First-principles data

We ran PBEsol on In5P3As2 in C2 (remark: without LO-TO splitting) and found that its highest-frequency Γ mode without LO–TO splitting is 326 cm^-1. When tetragonal PtNiSi in P4/nmm, #129 is calculated with optB86b-vdW, the heat of formation is -0.6 eV atom⁻¹.